Computed values

Crystal, Space group, Theory, Volume [Å3/atom]
MgNTi3, Pm-3m, GGA-PBE, 14.7